DFT results

formula & space group & case & functional & remark & result \\
\hline
Rh$_{2}$AgZn$_{3}$ & Cmmm, no. 65 & Ag$_{\mathrm{Zn}}^{0}$ (14-fold site), 24-site supercell & HSE06 hybrid DFT & - & density of states N(E) averaged over approximately E$_{F}$ ± 0.4 eV 0.166 states/eV per atom \\
MgSc$_{4}$C$_{2}$S(11$\bar{2}$0) & P$\bar{6}$m2, no. 187 & 8.4-Å-thick slab & DFT-LDA & doubtful: it includes the strain energy of another functional's geometry & surface formation energy 1.68 J m-2 \\
Nb$_{4}$Ru$_{5}$Ni & C2/m, no. 12 & - & SG4 & - & density of states N(E) averaged over approximately E$_{F}$ ± 0.2 eV 0.687 states/eV per atom \\
Ta4RhCo & P4/mcc & Fe substituting for Co, 1 in 4 & PET-OMat-S (machine-learned potential) & - & ΔE$_{sub}$ 0.29 eV \\
Fe$_{3}$B$_{4}$ & Immm, no. 71 & C$_{\mathrm{B}}$ (9-fold site), sublattice concentration 1/20 & r2SCAN meta-GGA & - & a 2.928 Å; lattice constant b 2.910 Å; lattice constant c 12.71 Å; mean distance between the dopant and its 2 nearest neighbours 1.670 Å; relative variation of the volume per atom -0.021 % \\
Ta$_{2}$Co(100) & I4/mcm, no. 140 & 9.1-Å-thick slab & SG4 & - & E$_{vac}$ − E$_{F}$ 3.61 eV \\
Mg$_{3}$Ir$_{2}$ZnSi$_{2}$ & P3m1, no. 156 & V$_{\mathrm{Ir}}^{0}$ (site 2 of 2), 32-site supercell, all Δμ = 0 relative to the elemental phases & HSE06 hybrid DFT & doubtful: it includes the strain energy of another functional's geometry & formation energy E$_{f}$ 3.98 eV \\
BeP$_{2}$ (beryllium diphosphide) & C2/c, no. 15 & Te$_{\mathrm{P}}$ (site 1 of 5), sublattice concentration 1/16 & r2SCAN meta-GGA & - & ΔE$_{sub}$ 1.86 eV \\
LiInSi$_{2}$O$_{6}$ pyroxene(001) & - & 10.1-Å-thick slab & HSE06 hybrid DFT & - & computed bandgap energy 3.46 eV \\
Nb$_{3}$GaN & Cmcm, no. 63 & - & r2SCAN-L & - & density of states N(E) averaged over approximately E$_{F}$ ± 0.4 eV 0.477 states/eV per atom \\
PdAl$_{2}$ & Fm$\bar{3}$m, no. 225 & - & DFT (PBEsol) & - & density of states N(E) averaged over approximately E$_{F}$ ± 0.2 eV 0.383 states/eV per atom; mean magnitude of the group velocity on the Fermi surface 10.64 10⁵ m/s \\
AuGa & Pnma & Al substituting for Ga, 1 in 16 & r2SCAN meta-GGA & - & a 6.109 Å; lattice constant b 3.652 Å; lattice constant c 6.349 Å; mean distance between the dopant and its 8 nearest neighbours 2.723 Å; relative variation of the volume per atom -0.188 % \\